{"compound": "BaWSe4", "space_group": "I4_1/amd, tetragonal", "system": "(001) biaxial strain, ε = +2%", "method": "PBEsol", "energy relative to the unstrained cell [meV/atom]": 3.398, "mean in-plane stress, positive in tension [GPa]": 0.724}
{"compound": "4H-zinc sulfide", "space_group": "P6_3mc, hexagonal", "system": "+1.6% uniaxial strain parallel to [0001]", "method": "PET-OMAD-S (machine-learned potential)", "energy relative to the unstrained cell [meV/atom]": 1.854, "uniaxial stress, positive in tension [GPa]": 1.946}
{"compound": "Ge2N2O", "space_group": "Cmc2_1, orthorhombic", "system": "+3% uniaxial strain parallel to [010]", "method": "r2SCAN", "energy relative to the unstrained cell [meV/atom]": 5.853, "uniaxial stress, positive in tension [GPa]": 4.607}
{"compound": "Ga3AlPAs3", "space_group": "Amm2, orthorhombic", "system": "(001) biaxial strain, ε = +0.75%", "method": "PBEsol+D3(BJ)", "energy relative to the unstrained cell [meV/atom]": 0.880, "mean in-plane stress, positive in tension [GPa]": 0.877}